Calculated properties

Ti2PdCu3Al2 (space group P-4m2) was studied in DFT-r2SCAN, where its plasma frequency equals 3.53 eV, its rms Fermi velocity equals 4.77 ×10⁵ m/s, its resistivity times mean free path equals 19.2 ×10⁻¹⁶ Ω m², its lowest plasma frequency equals 3.42 eV, its highest plasma frequency equals 3.58 eV and its resistivity times mean free path along best axis equals 18.3 ×10⁻¹⁶ Ω m².

SrCu2Au10 (space group Fmmm) was studied in DFT-r2SCAN, where its plasma frequency equals 5.03 eV, its rms Fermi velocity equals 8.74 ×10⁵ m/s, its resistivity times mean free path equals 18.0 ×10⁻¹⁶ Ω m², its lowest plasma frequency equals 4.88 eV, its highest plasma frequency equals 5.29 eV and its resistivity times mean free path along best axis equals 17.0 ×10⁻¹⁶ Ω m².

Within DFT-r2SCAN, Rb2NaZnF6 (space group Fm-3m) is found to have a plasma frequency of 0.71 eV, a rms Fermi velocity of 0.62 ×10⁵ m/s, a resistivity times mean free path of 72.6 ×10⁻¹⁶ Ω m² and a spin polarisation of current of -100 %.

ThRu3Si2 (space group P6/mmm) was studied in DFT-r2SCAN, where its plasma frequency equals 4.70 eV, its rms Fermi velocity equals 5.19 ×10⁵ m/s, its resistivity times mean free path equals 12.9 ×10⁻¹⁶ Ω m², its lowest plasma frequency equals 2.59 eV, its highest plasma frequency equals 7.26 eV and its resistivity times mean free path along best axis equals 6.01 ×10⁻¹⁶ Ω m².

Mo3Rh2Pt2 (space group P-1) was studied in DFT-r2SCAN, where its plasma frequency equals 4.51 eV, its rms Fermi velocity equals 3.89 ×10⁵ m/s, its resistivity times mean free path equals 10.5 ×10⁻¹⁶ Ω m², its lowest plasma frequency equals 3.78 eV, its highest plasma frequency equals 4.91 eV and its resistivity times mean free path along best axis equals 8.70 ×10⁻¹⁶ Ω m².

Within DFT-r2SCAN, MgIn6Ga8 (space group R-3) is found to have a plasma frequency of 5.96 eV, a rms Fermi velocity of 8.62 ×10⁵ m/s, a resistivity times mean free path of 12.8 ×10⁻¹⁶ Ω m², a lowest plasma frequency of 5.79 eV, a highest plasma frequency of 6.30 eV and a resistivity times mean free path along best axis of 11.6 ×10⁻¹⁶ Ω m².

ScRh2Si3 (space group I4/mmm) was studied in DFT-r2SCAN, where its plasma frequency equals 3.19 eV, its rms Fermi velocity equals 4.13 ×10⁵ m/s, its resistivity times mean free path equals 21.8 ×10⁻¹⁶ Ω m², its lowest plasma frequency equals 1.48 eV, its highest plasma frequency equals 3.76 eV and its resistivity times mean free path along best axis equals 16.0 ×10⁻¹⁶ Ω m².

Within DFT-r2SCAN, TaMnIrPt (space group Pmmm) is found to have a plasma frequency of 4.64 eV, a rms Fermi velocity of 4.92 ×10⁵ m/s, a resistivity times mean free path of 12.8 ×10⁻¹⁶ Ω m², a lowest plasma frequency of 4.34 eV, a highest plasma frequency of 4.99 eV and a resistivity times mean free path along best axis of 12.4 ×10⁻¹⁶ Ω m².

Within DFT-r2SCAN, Sc9HfAl2 (space group P4/mmm) is found to have a plasma frequency of 1.47 eV, a rms Fermi velocity of 1.43 ×10⁵ m/s, a resistivity times mean free path of 36.6 ×10⁻¹⁶ Ω m², a lowest plasma frequency of 1.06 eV, a highest plasma frequency of 1.64 eV and a resistivity times mean free path along best axis of 29.6 ×10⁻¹⁶ Ω m².

Within DFT-r2SCAN, Au3Zn7 (space group C2/m) is found to have a plasma frequency of 8.32 eV, a rms Fermi velocity of 12.9 ×10⁵ m/s, a resistivity times mean free path of 9.66 ×10⁻¹⁶ Ω m², a lowest plasma frequency of 7.91 eV, a highest plasma frequency of 8.63 eV and a resistivity times mean free path along best axis of 8.91 ×10⁻¹⁶ Ω m².

Within DFT-r2SCAN, MnFe6Ga (space group P-6m2) is found to have a plasma frequency of 3.44 eV, a rms Fermi velocity of 2.84 ×10⁵ m/s, a resistivity times mean free path of 15.2 ×10⁻¹⁶ Ω m², a lowest plasma frequency of 2.71 eV, a highest plasma frequency of 4.57 eV and a resistivity times mean free path along best axis of 9.56 ×10⁻¹⁶ Ω m².

Within DFT-r2SCAN, La4IrGe (space group P21/m) is found to have a plasma frequency of 1.92 eV, a rms Fermi velocity of 2.29 ×10⁵ m/s, a resistivity times mean free path of 33.0 ×10⁻¹⁶ Ω m², a lowest plasma frequency of 1.81 eV, a highest plasma frequency of 2.00 eV and a resistivity times mean free path along best axis of 31.5 ×10⁻¹⁶ Ω m².

Mg2AgIn (space group I4/mmm) was studied in DFT-r2SCAN, where its plasma frequency equals 7.61 eV, its rms Fermi velocity equals 12.1 ×10⁵ m/s, its resistivity times mean free path equals 10.8 ×10⁻¹⁶ Ω m², its lowest plasma frequency equals 7.41 eV, its highest plasma frequency equals 7.71 eV and its resistivity times mean free path along best axis equals 10.5 ×10⁻¹⁶ Ω m².

Within DFT-r2SCAN, TaCu2Zn (space group P4/mmm) is found to have a plasma frequency of 7.13 eV, a rms Fermi velocity of 6.50 ×10⁵ m/s, a resistivity times mean free path of 6.86 ×10⁻¹⁶ Ω m², a lowest plasma frequency of 6.05 eV, a highest plasma frequency of 7.61 eV and a resistivity times mean free path along best axis of 6.02 ×10⁻¹⁶ Ω m².

WNi2Pt (space group Pnma) was studied in DFT-r2SCAN, where its plasma frequency equals 3.49 eV, its rms Fermi velocity equals 3.24 ×10⁵ m/s, its resistivity times mean free path equals 14.4 ×10⁻¹⁶ Ω m², its lowest plasma frequency equals 2.27 eV, its highest plasma frequency equals 4.75 eV and its resistivity times mean free path along best axis equals 7.89 ×10⁻¹⁶ Ω m².

Sc2TiRh5Si2 (space group P4/mbm) was studied in DFT-r2SCAN, where its plasma frequency equals 4.06 eV, its rms Fermi velocity equals 4.75 ×10⁵ m/s, its resistivity times mean free path equals 15.4 ×10⁻¹⁶ Ω m², its lowest plasma frequency equals 1.58 eV, its highest plasma frequency equals 6.68 eV and its resistivity times mean free path along best axis equals 6.02 ×10⁻¹⁶ Ω m².